Calculated properties

formula	symmetry	case	functional	remark	result
Ni2CaGeAs	I4mm, No. 107	-	r²SCAN	-	frequency of the lowest Γ-point optical mode 69 1/cm; frequency of the highest optical mode at q = 0 neglecting LO–TO splitting 252 1/cm
thallium manganese selenide (TlMn2Se4)	P2/m, No. 10	-	r²SCAN	-	K0 33 GPa
L10 PdMn	-	-	r²SCAN	-	charge-current spin polarization Pj (majority spin positive) 0.00 %; min. plasma freq. over all directions 2.53 eV; largest principal value of the plasma frequency tensor 2.90 eV; ρλ product 41.3 10⁻¹⁶ Ω m²; ρ0λ along the optimal transport axis 37.9 10⁻¹⁶ Ω m²; resistivity × electron MFP, worst axis 50.4 10⁻¹⁶ Ω m²
Mg2Ti3O8	P63mc	-	DD-r2SCANH	-	Eg^dir − Eg (DD-r2SCANH) 0.12 eV
ordered CuGa0.5Al0.5Se2	I-4, No. 82	-	strained cells' levels (r2SCAN, without spin-orbit coupling)	-	electron deformation potential 6.2 eV
aluminum chloride (AlCl3)	C2/m, No. 12	(40-1)-oriented surface	r2SCAN+rVV10	-	surface formation energy 0.15 J m-2
defect zinc-blende Si3P4	-	-	r²SCAN	-	average volume per atom 18.7 Å^3/atom
La2SiO5(20-1) surface	C2/c, No. 15	-	r2SCAN+rVV10	-	VBM depth below vacuum 6.15 eV
AlCdSbTe	Pmn21, No. 31	temperature: 300	r²SCAN	-	κph ∥ c (300 K, BTE, r2SCAN) 5.15 W/m·K
PrIr3Be2 intermetallic	P6/mmm, No. 191	-	r²SCAN	-	calculated density 13.63 g/cc; ΔE vs. competing phases -1 meV per atom; DOS(EF) 0.52 per eV per atom
barium cerium oxide (Ba6CeO8)	Fm-3m, No. 225	(210)-oriented surface	r²SCAN	-	surface formation energy 0.67 J m-2
Cd2SiS4	I-4, No. 82	-	r2SCAN+rVV10	-	modulus of elasticity in shear 21 GPa; Young's modulus (Y) 53 GPa
FeCo4 intermetallic	I4/m, No. 87	-	r²SCAN	-	enthalpy of formation 0.00 eV/atom
KCrSnS4	Pm	(001) surface	r²SCAN	may be polar	surface formation energy 0.74 J m-2
ordered AgGaTe1.5S0.5	C2, No. 5	-	derived from AMSET without the carriers' screening of phonons (r2SCAN's bands fitted to HSE06's, with spin-orbit coupling), and from the phonons' Boltzmann equation (r2SCAN+rVV10)	-	maximum p-type thermoelectric figure of merit at 600 K (κL scaled from 300 K) 0.894
Ti5VFe4	P4/mmm	-	r2SCAN+DMFT at 600 K with a fixed double counting	with mostly assumed scattering	electronic thermal conductivity at 600 K from DMFT 25.6 W/m·K